Simulation summary

[rev-vdW-DF2] HCOOH adsorbed on the Rh(111) surface with 1.9 preadsorbed Cp ligands per nm², periodic surface cell of 1.57 square nanometres (remark: an adsorbed state may be short-lived): shortest interfacial O–Rh bond, adsorbate O to surface Rh = 2.22 Å, longest oxygen-carbon bond length in the adsorbate = 1.31 Å, intramolecular C–H bond length of the adsorbed species = 1.10 Å, intramolecular O–H bond length of the adsorbed species = 1.04 Å